| compound | symmetry | method | density of states N(E) averaged over approximately E_F ± 0.2 eV [states/eV per atom] |
|---|---|---|---|
| Ta8Si | I4/mmm | r2SCAN meta-GGA | 0.782 |